Calculated properties

r²SCAN run on NbIn2 [P4/mmm] finished: ΔH_f = -0.09 eV atom⁻¹